Computed values

Crystal; Symmetry; Theory; max. atomic moment [μB]; Magnetization [T]; Absolute DOS spin polarization at E_F [%]; Ferromagnetic stabilization energy relative to the lowest competing magnetic order [meV per magnetic atom]
ThCoIrSi2; P4/nmm, no. 129; r²SCAN; 0.88; 0.00; 0.0; -6